Simulation summary

[r2SCAN0] TiMg2O4 [Pbam, No. 55], Nb atom occupying a Ti lattice site, site fraction 1/4 (remark: doubtful): net spin moment of the cell = 0.333 μB, largest spin moment on one atom = 0.161 μB
[PBEsol] Sr4SSe3 [P2/c], neutral Sr vacancy (next to 1 S and 5 Se), 32-atom cell (remark: doubtful: the moment doesn't fit the electron count, so bands are partly filled on this k-mesh): net spin moment of the cell = 1.453 μB, largest spin moment on one atom = 0.202 μB
[SCAN] MgCN2 [R-3m, No. 166], Ta atom occupying a Mg lattice site, site fraction 1/16: net spin moment of the cell = 3.002 μB, largest spin moment on one atom = 1.791 μB
[PBEsol] Ti2HfSiO8 [Cmm2, No. 35], Fe atom occupying a Ti lattice site (site 2 of 2), site fraction 1/4 (remark: doubtful: the moment doesn't fit the electron count, so bands are partly filled on this k-mesh): net spin moment of the cell = 3.5 μB, largest spin moment on one atom = 2.628 μB
[PBEsol] B3P2Sb [P3m1, No. 156], neutral P-site vacancy (site 4 of 4), 48 atoms/cell: net spin moment of the cell = 1.023 μB
[PBEsol+D3] AlGa2InSe4 [P3m1, No. 156], neutral Al-on-Se antisite defect (site 3 of 8), 48 atoms/cell (remark: doubtful: the moment doesn't fit the electron count, so bands are partly filled on this k-mesh): net spin moment of the cell = 0.750 μB, largest spin moment on one atom = 0.202 μB
[r2SCAN+rVV10] kesterite-type SnZnCu2Se4, Mo atom occupying a Sn lattice site, site fraction 1/4: net spin moment of the cell = 2 μB, largest spin moment on one atom = 1.488 μB
[r2SCAN+rVV10] Fr2MnCl4 [I4/mmm], neutral Mn vacancy, 28-atom cell: net spin moment of the cell = 3 μB, largest spin moment on one atom = 4.493 μB
[r2SCAN+D4] Al5GaN5P [Cm, No. 8], C atom occupying a N lattice site (site 2 of 5), site fraction 1/15 (remark: doubtful): net spin moment of the cell = 0.333 μB, largest spin moment on one atom = 0.050 μB
[PBEsol] AgBO2 [I-42d, No. 122], P atom occupying an O lattice site, site fraction 1/16 (remark: doubtful: the moment doesn't fit the electron count, so bands are partly filled on this k-mesh): net spin moment of the cell = 0.533 μB, largest spin moment on one atom = 0.066 μB
[SCAN+rVV10] AlB2P2As [Cmc21, No. 36], neutral P-site vacancy (next to 2 B), 72 atoms/cell: net spin moment of the cell = 0.999 μB, largest spin moment on one atom = 0.278 μB
[r2SCAN+D3(BJ)] TiZrBa2O6 [P4mm, No. 99], Nb atom occupying a Zr lattice site, site fraction 1/4 (remark: doubtful): net spin moment of the cell = 0.333 μB, largest spin moment on one atom = 0.042 μB
[PBEsol] GaAuSe2 [Cc, No. 9], neutral Ga-site vacancy, 32 atoms/cell (remark: doubtful: the moment doesn't fit the electron count, so bands are partly filled on this k-mesh): net spin moment of the cell = 0.502 μB, largest spin moment on one atom = 0.117 μB
[r2SCAN+D3(BJ)] chalcopyrite MgSiP2 [I-42d], Sc substituting for Mg, 1 in 16 (remark: doubtful: the moment doesn't fit the electron count, so bands are partly filled on this k-mesh): net spin moment of the cell = 0.750 μB, largest spin moment on one atom = 0.333 μB
[HSE06] InCd2LiTe4 [I-42m, No. 121], Si atom occupying an In lattice site, site fraction 1/4 (remark: doubtful): net spin moment of the cell = 0.500 μB, largest spin moment on one atom = 0.083 μB
[r2SCAN] H6AlO4I [C2/c], Ge substituting for Al, 1 in 4: net spin moment of the cell = 1 μB, largest spin moment on one atom = 0.257 μB
[r2SCAN0] GaAl5N4P2 [P3m1], neutral N vacancy (site 2 of 4), 36-atom cell (remark: doubtful): net spin moment of the cell = 0.333 μB, largest spin moment on one atom = 0.050 μB
[r2SCAN] MnPbNa2Br6 [R3, No. 146], neutral Br-site vacancy (site 1 of 2), 30 atoms/cell: net spin moment of the cell = 14 μB, largest spin moment on one atom = 4.609 μB
[HSE06] TaFeBa2O6 [Fm-3m, No. 225], Sn atom occupying a Fe lattice site, site fraction 1/4 (remark: not the ground state): net spin moment of the cell = 14 μB, largest spin moment on one atom = 4.099 μB
[r2SCAN+rVV10] 2H-ZnS, Ta atom occupying a Zn lattice site, site fraction 1/18 (remark: doubtful: the moment doesn't fit the electron count, so bands are partly filled on this k-mesh): net spin moment of the cell = 2.751 μB, largest spin moment on one atom = 1.325 μB
[r2SCAN+rVV10] PoO2 [Fm-3m, No. 225], Sb atom occupying a Po lattice site, site fraction 1/16: net spin moment of the cell = 1 μB, largest spin moment on one atom = 0.244 μB
[HSE06] TiFeTe [F-43m], Cl substituting for Te, 1 in 16: net spin moment of the cell = 1 μB, largest spin moment on one atom = 1.779 μB
[LDA] MoW3Se3Te5 [Cm, No. 8], Bi atom occupying a Se lattice site (site 3 of 3), site fraction 1/6 (remark: doubtful): net spin moment of the cell = 0.407 μB, largest spin moment on one atom = 0.085 μB
[PBEsol+U] MnKF4 [P21/c, No. 14], neutral K self-interstitial, 24 atoms/cell: net spin moment of the cell = 17 μB, largest spin moment on one atom = 4.385 μB
[LDA] AgCl [R3m, No. 160], S atom occupying a Cl lattice site (site 2 of 3), site fraction 1/12 (remark: doubtful: the moment doesn't fit the electron count, so bands are partly filled on this k-mesh): net spin moment of the cell = 0.510 μB, largest spin moment on one atom = 0.178 μB
[r2SCAN] Cd3LiCsO4 [Cm, No. 8], neutral Cd-site vacancy (site 1 of 3), 27 atoms/cell: net spin moment of the cell = 2 μB, largest spin moment on one atom = 0.798 μB
[PBEsol] VTiSc2O6 [R3, No. 146], neutral vanadium-site vacancy, 40 atoms/cell (remark: not the ground state): net spin moment of the cell = 7 μB, largest spin moment on one atom = 1.534 μB
[PBEsol] CaF2 [Fm-3m], Cu substituting for Ca, 1 in 16: net spin moment of the cell = 1 μB, largest spin moment on one atom = 0.746 μB
[r2SCAN+D3(BJ)] Zn2Cl3Br [Pmm2], S substituting for Cl (site 3 of 3), 1 in 12: net spin moment of the cell = 1 μB, largest spin moment on one atom = 0.604 μB
[r2SCAN+D3(BJ)] LuF3 [Pm-3m, No. 221], neutral H interstitial, 32 atoms/cell: net spin moment of the cell = 1 μB, largest spin moment on one atom = 0.903 μB
[PBEsol] thortveitite-type Sc2Ge2O7, Nb atom occupying a Ge lattice site, site fraction 1/6: net spin moment of the cell = 0.995 μB, largest spin moment on one atom = 0.305 μB
[HSE06] V2CsS2O [P4/mmm, No. 123], Fe atom occupying a vanadium lattice site, site fraction 1/8: net spin moment of the cell = 0.995 μB, largest spin moment on one atom = 3.441 μB